DFT (LDA) predicts that a film, in (110) orientation, of VRu (with a thickness of about 8 Å) has a density of states N(E) averaged over approximately E_F ± 0.2 eV of 1.137 states/eV per atom.